formula  case  theory  remark  result
low-density amorphous structure of InGaZnO₄ at 5.53 grams per cubic centimetre  O atom (bonded to 1 Ga and 3 Zn; 3.87 Å from the defect) at an O vacancy (charge +2; the missing O was bonded to 2 Ga and 2 Zn; nearest metals Zn at 2.1 Å, Ga at 2.3 Å, Ga at 2.4 Å, Zn at 2.4 Å and Ga at 2.9 Å)  HSE06 on r2SCAN geometries  such values missed their lab check; a learned potential made the glass  oxygen-17 quadrupolar coupling C_Q 1.55 MHz
a-InGaZnO (In:Ga:Zn = 1:1:4)  O atom (bonded to 1 In and 3 Zn; 3.13 Å from the defect) at an O vacancy holding one H (charge -1; as H on metal; the missing O was bonded to 1 In and 3 Zn; nearest metals Ga at 1.5 Å, In at 1.8 Å, Zn at 2.5 Å, Zn at 2.6 Å and Zn at 3.3 Å)  LAK on r2SCAN geometries  such values missed their lab check; a learned potential made the glass; metals trap two of the electrons, and in HSE06 such forms are almost never as stable as charge +1  oxygen-17 quadrupolar coupling C_Q 2.43 MHz
amorphous In-Ga-Zn oxide (In:Ga:Zn = 5:1:3)  O atom (bonded to 1 In, 1 Ga and 1 Zn at 1.83 to 2.12 Å), defect-free, quenched sample 2  r²SCAN  such values missed their lab check; a learned potential made the glass  oxygen-17 quadrupolar coupling C_Q 4.53 MHz; asymmetry parameter η of the electric field gradient tensor 0.26
amorphous ternary oxide containing indium and gallium in a mole ratio of 2 to 1  O atom (bonded to 2 In and 1 Ga; 3.03 Å from the defect) at an O vacancy (charge 0; the missing O was bonded to 2 In and 1 Ga; nearest metals In at 1.7 Å, In at 1.7 Å, Ga at 2.6 Å, Ga at 3.1 Å and Ga at 3.3 Å)  LAK on r2SCAN geometries  such values missed their lab check; a learned potential made the glass; it may ionize in a larger cell  oxygen-17 quadrupolar coupling C_Q 4.94 MHz
amorphous In-Ga-Zn oxide (In:Ga:Zn = 1:3:6)  O atom (bonded to 1 Ga and 2 Zn; 3.41 Å from the defect) at interstitial H (charge -1; as H on metal; nearest metals Zn at 1.6 Å, Zn at 1.6 Å, In at 2.7 Å, Zn at 3.1 Å and Zn at 3.2 Å)  r²SCAN  such values missed their lab check; a learned potential made the glass; usually not the lowest form at this charge; includes a lasting rearrangement of the glass  oxygen-17 quadrupolar coupling C_Q 6.12 MHz; asymmetry parameter η of the electric field gradient tensor 0.25
a-InGaZnO (In:Ga:Zn = 2:1:3)  O atom (bonded to 1 In, 1 Ga and 1 Zn; 3.46 Å from the defect) at interstitial H (charge -1; as H on metal; nearest metals Zn at 1.6 Å, Zn at 1.7 Å, In at 2.9 Å, In at 3.1 Å and Zn at 3.3 Å)  LAK on r2SCAN geometries  such values missed their lab check; a learned potential made the glass; usually not the lowest form at this charge  oxygen-17 quadrupolar coupling C_Q 3.74 MHz
amorphous ternary oxide containing indium and zinc in a mole ratio of 5 to 1  O atom (bonded to 3 In; to 3 In and 1 Zn without the defect; 1.63 Å from the defect) at interstitial H (charge -1; as a hydroxyl; nearest metals Zn at 2.5 Å, In at 2.6 Å, In at 2.8 Å, In at 2.9 Å and In at 2.9 Å)  r²SCAN  such values missed their lab check; a learned potential made the glass; it may ionize in a larger cell; metals trap two of the electrons, and in HSE06 such forms are almost never as stable as charge +1; includes a lasting rearrangement of the glass  oxygen-17 quadrupolar coupling C_Q 4.44 MHz; asymmetry parameter η of the electric field gradient tensor 0.35
a-InGaZnO (In:Ga:Zn = 3:1:2)  O atom (bonded to 3 In and 1 Zn; 2.75 Å from the defect) at interstitial H (charge +1; as a hydroxyl; nearest metals Zn at 2.5 Å, Ga at 2.5 Å, In at 2.6 Å, In at 2.8 Å and In at 2.9 Å)  LAK on r2SCAN geometries  such values missed their lab check; a learned potential made the glass  oxygen-17 quadrupolar coupling C_Q 3.37 MHz
Ga₂O₃ in the amorphous state  O atom (bonded to 3 Ga; 2.81 Å from the defect) at an O vacancy (charge 0; the missing O was bonded to 3 Ga; nearest metals Ga at 1.4 Å, Ga at 1.5 Å, Ga at 2.3 Å, Ga at 3.2 Å and Ga at 3.6 Å)  r²SCAN  such values missed their lab check; a learned potential made the glass  oxygen-17 quadrupolar coupling C_Q 5.49 MHz; asymmetry parameter η of the electric field gradient tensor 0.27
amorphous Ga-Zn oxide (Ga:Zn = 1:2)  O atom (bonded to 2 Ga and 2 Zn at 1.88 to 2.09 Å), defect-free, quenched sample 2  LAK on r2SCAN geometries  such values missed their lab check; a learned potential made the glass  oxygen-17 quadrupolar coupling C_Q -1.66 MHz
amorphous ternary oxide containing indium and gallium in a mole ratio of 1 to 1  O atom (bonded to 2 In and 2 Ga; 3.01 Å from the defect) at an O vacancy holding two H (charge 0; as two H on metals; the missing O was bonded to 1 In and 2 Ga; nearest metals Ga at 1.9 Å, Ga at 2.0 Å, In at 2.2 Å, In at 3.2 Å and Ga at 3.2 Å)  HSE06 on r2SCAN geometries  such values missed their lab check; a learned potential made the glass  oxygen-17 quadrupolar coupling C_Q 3.36 MHz
a-InGaZnO (In:Ga:Zn = 2:2:1)  O atom (bonded to 1 In, 1 Ga and 1 Zn at 1.79 to 2.05 Å), no defects, quench #2  r2SCAN with semicore states  such values missed their lab check; a learned potential made the glass  oxygen-17 quadrupolar coupling C_Q 5.47 MHz